DFT results

Crystal	System	Theory	Remark	Transition level above valence band of amorphous In2O3 (+2/-1) [eV]
nitrogen on the oxygen site near the interface of a-HfO2 on a-In2O3	0.6 Å into the a-In2O3 from interface 1	TASK	one site in one model; the glass itself may hold the carrier; includes a wider rearrangement of the stack; the same calculation in HSE06 missed its lab check	1.56